First-principles data

HSE gives a Zr–Ga defect pair (Zr_Al–Ga_Al) in wurtzite AlN (charge 0, spin 1/2, about Cs symmetry, nucleus: Al with 4 N at 1.87 to 1.93 Å, 2.93 Å from the atom with the most spin, mean of 2 alike) (remark: the isotropic part lacks core polarization) an isotropic ²⁷Al hyperfine coupling a of 4.40 MHz and an axial ²⁷Al hyperfine coupling b (A∥ = a + 2b) of -0.63 MHz.